According to rMS-RPBEl, MoAl2Sr2BaO9 [P-3m1] has a formation enthalpy of -2.61 eV atom⁻¹.
According to DFT (PBEsol), CuAuPd2 [P4/mmm] has a formation enthalpy of -0.09 eV atom⁻¹.
According to DFT (r2SCAN), NbTi2C2 [C2/c] has a formation enthalpy of -0.83 eV atom⁻¹.
At the r²SCAN-L level, NiCo2W [P4/mmm] shows a formation enthalpy of 0.03 eV atom⁻¹.
According to DFT (PBEsol), Zn5BeS6 [P3m1] has a formation enthalpy of -0.85 eV atom⁻¹.
According to DFT (r2SCAN), BaCaSiBi [Pmmm] has a formation enthalpy of -0.45 eV atom⁻¹.
According to SCAN+rVV10, gallium vanadate [Cmcm] has a formation enthalpy of -2.41 eV atom⁻¹.
According to PET-MAD-S 1.6 (machine-learned potential), ScGa2 [P6/mmm] has a formation enthalpy of -0.60 eV atom⁻¹.
At the DFT (r2SCAN) level, Zn2CdSSe2 [I-4m2] shows a formation enthalpy of -0.83 eV atom⁻¹.
According to DFT (r2SCAN), YHfCu [P4/nmm] has a formation enthalpy of -0.11 eV atom⁻¹.
At the WC level, NbTlO4 [Pnc2] (remark: doubtful: it includes the strain energy of another functional's geometry) shows a formation enthalpy of -1.90 eV atom⁻¹.
According to hybrid DFT (HSE06), Al2Ga3TlN6 [P3m1] has a formation enthalpy of -0.57 eV atom⁻¹.
According to DFT (LDA), In2SeBr4 [I4/mmm] has a formation enthalpy of -0.60 eV atom⁻¹.
At the DFT (PBEsol) level, CsZnSb [P-6m2] shows a formation enthalpy of -0.37 eV atom⁻¹.
According to DFT (LDA), Zn6S3SeTe2 [P3m1] (remark: doubtful: it includes the strain energy of another functional's geometry) has a formation enthalpy of -0.62 eV atom⁻¹.
At the DFT (PBEsol) level, AuNiTa2 [P4mm] shows a formation enthalpy of -0.17 eV atom⁻¹.
According to hybrid DFT (HSE06), NaAgAl2S4 [I-4] has a formation enthalpy of -1.13 eV atom⁻¹.
At the DFT (r2SCAN) level, Al2Ga4As3Sb3 [P3m1] shows a formation enthalpy of -0.35 eV atom⁻¹.
At the DFT (PBEsol) level, CdRb2GeSe4 [I-42m] shows a formation enthalpy of -0.78 eV atom⁻¹.
According to hybrid DFT (HSE06), CrFeF6 [R-3] (remark: not the ground state) has a formation enthalpy of -2.87 eV atom⁻¹.
According to BEEF-vdW, CoZrGe [P4/nmm] has a formation enthalpy of -0.64 eV atom⁻¹.
At the SevenNet-0 (machine-learned potential) level, NbRb2O3F [I4mm] shows a formation enthalpy of -2.50 eV atom⁻¹.
At the DFT (LDA) level, Co3NbSi4 [R3] shows a formation enthalpy of -0.47 eV atom⁻¹.
At the DFT (r2SCAN) level, Zn3HgMgSe5 [R3m] shows a formation enthalpy of -0.83 eV atom⁻¹.
According to DFT (r2SCAN), NaGeAs [P3m1] has a formation enthalpy of -0.35 eV atom⁻¹.
According to hybrid DFT (HSE06), CuTi2B2 [Cmmm] (remark: doubtful: it includes the strain energy of another functional's geometry) has a formation enthalpy of -0.71 eV atom⁻¹.
At the r²SCAN+rVV10 level, cinnabar (mercuric sulfide) shows a formation enthalpy of -0.30 eV atom⁻¹. In experiments on it, the formation enthalpy is -13.9 kcal/mol (cinnabar (red)).
According to DFT (PBEsol), CsGeF3 [P21/m] has a formation enthalpy of -2.49 eV atom⁻¹.
At the DFT (LDA) level, ordered In0.5Ga0.5S [R3m] shows a formation enthalpy of -0.68 eV atom⁻¹.
According to hybrid DFT (HSE06), Lu2BaO4 [Cmcm] has a formation enthalpy of -3.35 eV atom⁻¹.
At the DFT (r2SCAN) level, LiRhSe2 [R-3m] shows a formation enthalpy of -0.81 eV atom⁻¹.
According to hybrid DFT (HSE06), InCuNiPd [I-4m2] has a formation enthalpy of -0.32 eV atom⁻¹.